Calculated properties

| Compound | Space group | System | Functional | Remark | Result |
|---|---|---|---|---|---|
| the aqueous cleavage of the Si-O bond of Si(OH)3-OSi(OSiH3)3 (a cluster model of SiO2) by HF2⁻ | - | 3 further explicit waters, etchant at 1 mol/L, associative path | PBE0-D3(BJ)/SMD//B3LYP-D4 | this method missed its lab check; in ωB97M-V/SMD it lies below a neighboring minimum, so is no barrier from that side | Gibbs free energy of the second transition state (H transfer) relative to the separated reactants at 25 °C 33.8 kJ mol⁻¹ |
| Si self-diffusion along the Σ3 (112)[1-10] symmetric tilt grain boundary in diamond-cubic Si | - | charge 0 | r²SCAN | not checked against measurements | silicon vacancy migration barrier in the [1-10] direction 1.04 eV; silicon vacancy migration barrier in the [11-1] direction 1.43 eV; E_m of the Si self-interstitial along [1-10] 0.42 eV; E_m of the Si self-interstitial along [11-1] 1.56 eV |
| a-GaZnO (Ga:Zn = 2:1) | - | O atom (bonded to 2 Ga and 1 Zn at 1.85 to 2.02 Å), defect-free, quenched sample 6 | LAK on r2SCAN geometries | such values missed their lab check; a learned potential made the glass | ¹⁷O QCC (C_Q) 4.91 MHz |
| In/Mo(211) (single adatom) | - | - | transition-state theory on PBEsol with r2SCAN+rVV10's prefactor | the same calculation in r2SCAN+rVV10 missed its lab check on barriers | adatom hop rate per path along the easy diffusion direction at 25 °C 4.2e+07 s⁻¹; adatom hop rate per path along the easy diffusion direction at 100 °C 3.6e+08 s⁻¹; adatom hop rate per path along the easy diffusion direction at 250 °C 4.1e+09 s⁻¹; adatom hop rate per path along the easy diffusion direction at 400 °C 1.6e+10 s⁻¹ |
| O_i near the a-Al2O3/a-SiO2 interface | - | 2.0 Å into the amorphous Al2O3 from interface 1, bonded to 1 Al + 1 O at charge +1, bonded to 3 Al at charge -2, Fermi level at the VBM of amorphous Al2O3, against O2 molecules | r²SCAN | one site in one model; not checked against measurements | E_form(q = +1) 0.61 eV |
| bare CoSi2(111), ending in a Si-Co-Si trilayer | - | ordered monolayer of the phosphonic acid C6H7O3P (R-PO(OH)2 → RPO3H* + ½ H2, R = phenyl), 4.1 molecules per nm², 2 per cell | BEEF-vdW on rev-vdW-DF2 geometries | not checked against measurements | substrate work function before coating 5.37 eV |
| amorphous In-Zn oxide (In:Zn = 1:5) | - | O atom (neighbours Zn at 1.81 Å (which has 3 O), Zn at 1.91 Å (4 O), Zn at 1.95 Å (4 O); 3.3 Å from the defect) at an O vacancy with one H 2.0 Å away (charge 0; as H on metal; the missing O was bonded to 4 Zn; the metals nearest to the vacant site are Zn at 1.9 Å, Zn at 1.9 Å, Zn at 2.3 Å, Zn at 2.4 Å and Zn at 3.4 Å) | HSE06 on r2SCAN geometries | a learned potential made the glass; it may ionize in a larger cell; this form is never the stable one in HSE06 | local s spin magnetization inside the PAW sphere 0.003 electrons; p-projected spin density integrated over the atomic PAW sphere 0.023 electrons |
| ScAl | Pm-3m, No. 221 | vanadium dopant on a Sc site | optB86b-vdW on r2SCAN geometries | not checked against measurements | solution energy of V relative to bulk V and bulk Sc 1.53 eV |
| single indium adatom at an A-type step, with its square microfacet, on Hf(0001) | - | - | RPBE | the same calculation in r2SCAN+rVV10 missed its lab check on barriers; the program warned about an electronic state; the slab's magnetism may be an artefact | edge-diffusion activation barrier at the lower step edge (hop mechanism) 0.337 eV; step-down diffusion barrier via the hopping mechanism, relative to the upper-edge site 0.701 eV; ΔE_ES for the hopping mechanism, E_TS(descent) − E_TS(terrace) 0.640 eV |
| α-cristobalite SiO2(101) with 4.9 single silanols per nm² | - | band of the O-H stretch of weakly hydrogen-bonded OH bonded to Si (the higher in wavenumber of 2 such; 3 modes per cell) at the reacting site before the step O-H* + SiPh(OMe)3 → O-SiPh(OMe)2* + MeOH, 1.6 nm² cell | rev-vdW-DF2 | not checked against measurements | infrared band strength per cell for out-of-plane polarisation 8.3 km/mol |
| the gas-phase insertion Si(CH3)4 + SiHCl → CH3SiHClSi(CH3)2CH3 | - | - | ωB97X-D3(BJ) | - | activation entropy at 298 K and 1 bar relative to the separated reactants on the singlet surface -165.0 J/(mol K); zero-point energy correction to the activation enthalpy from separated reactants (singlet pathway) 9.0 kJ mol⁻¹ |
| (1-102) surface of α-Al2O3 with 0.8 HBr per nm² adsorbed on the clean surface | - | 1.22 nm² cell | r2SCAN+rVV10 | - | pre-modification mean Bader charge of surface O that becomes bonded to 1 added H -1.70 e; mean QTAIM (Bader) atomic charge of surface O in the modified surface, 1 added H attached -1.54 e; mean O–Al back-bond length before modification, for back bonds that stay intact, surface O bonded to 1 of the added H 1.845 angstrom; average length of the unbroken O–Al back bonds after surface modification, for surface O atoms with 1 added H attached 1.995 angstrom |
| In2O3 (Ia-3) with I on 2.08% of the O sites (9.5×10²⁰ cm⁻³) | - | periodic array of neutral dopants, at the undoped r2SCAN lattice, no spin-orbit coupling | TASK on r2SCAN geometries | the same calculation in HSE06 missed its lab check | calculated dopant-induced band-gap change ΔE_g between host-derived band edges 0.001 eV |
| bixbyite In2O3 | - | Mg dopant on an In site paired with a Zn dopant on an In site (Mg_In–Zn_In), in its lowest form at each charge | HSE06 | the pair may not be bound; not checked against measurements | relaxation volume for q = -2, E_F at the VBM -5.7 Å³; charge-state -2 relaxation volume, Fermi level pinned to the conduction band edge -17.6 Å³; (dE_f/dε_∥)_min over orientations, (001) biaxial strain, tension positive, q = -2, E_F = E_VBM 60 meV/%; max. slope of formation energy vs. (001) biaxial tensile strain across orientational variants of the defect, q = -2, E_F = VBM 65 meV/%; rate of change of the formation energy with uniaxial-stress tensile strain along [110], q = -2, Fermi energy at the valence band edge, lowest value over orientations 16 meV/%; formation energy change per unit tensile strain under [110] uniaxial stress, highest value over orientations, q = -2, E_F at the valence band maximum 27 meV/% |
| an O vacancy with added N near the interface of SiO2 on the polar faces of 4H-SiC | - | 0.9 Å into the amorphous SiO2 from interface 1, the Si face, (0001), of 4H-SiC against SiO2 | HSE06 | one site in one model; not checked against measurements | N binding energy at fixed charge state q = 0 (free-atom reference, positive = bound) 5.08 eV; N binding energy E_B w.r.t. the free atom in the p-type limit (E_F at the VBM of 4H-SiC, positive means bound) 4.39 eV; E_b vs. free N atom (E_F = E_v + E_g/2 in 4H-SiC, > 0 if bound) 5.55 eV; binding energy relative to an isolated N atom with the Fermi level at the conduction band minimum of 4H-SiC (positive = bound) 7.12 eV |
| CoAl | Pm-3m, No. 221 | under a constant hydrostatic tension of 2 GPa, in tension along [111], other stresses relaxed, stress and strain counted from the hydrostatic state | r²SCAN | run without spin, though a magnetic state lies lower at the highest stress | ΔH at tensile strain ε = 1% 1.2 meV atom⁻¹; ΔH at tensile strain ε = 2.5% 7.5 meV atom⁻¹; ΔH at tensile strain ε = 5% 28.0 meV atom⁻¹; ΔH at tensile strain ε = 7.5% 58.6 meV atom⁻¹; ΔH at tensile strain ε = 10% 96.7 meV atom⁻¹; ΔH at tensile strain ε = 12.5% 140.2 meV atom⁻¹ |